When Zn3InPAs2 (space group P-6m2) is calculated with PET-OMat-S (machine-learned potential), the mean atomic volume is 21.5 A^3/atom. We ran PET-OMat-S (machine-learned potential) on tetragonal Mo2Nb2CN3 (space group I4/mmm, #139) (at 10 GPa) and found that its mean atomic volume is 10.4 A^3/atom. We ran r2SCAN+D3(BJ) on Pb3HgSe4 (space group Pm) (remark: doubtful: the gap is so narrow that the bands may be crossed or inverted) and found that its calculated min. direct gap is 1.100 eV. We ran DFT (PBE) on tetragonal ordered Hf0.5Zr0.5N (space group P4/mmm, #123) and found that its K0 is 258 GPa. When Cd3MgS2Se2 (space group Cmm2) is calculated with r2SCAN meta-GGA, the lowest optical phonon frequency at Γ (imaginary shown as negative) is 47.40 1/cm, the average high-frequency dielectric constant is 5.363 and the isotropically averaged refractive index n(λ → ∞) is 2.316. When Ti (space group P6/mmm) (at 8 GPa) is calculated with DFT (PBEsol), the lowest optical phonon frequency at Γ (imaginary shown as negative) is 142.0 1/cm. We ran DFT (PBEsol) on rhombohedral ordered Sn0.75Ge0.25Te (space group R3m, #160) (+2.4% biaxial strain in the (10-10) plane, other dimensions held) and found that its ΔE vs. the undeformed cell is 9.082 meV atom⁻¹ and its mean biaxial stress (tension positive) is 2.005 GPa. When beta-trigermanium tetranitride is calculated with PBE+D3, the calculated min. direct gap is 2.040 eV.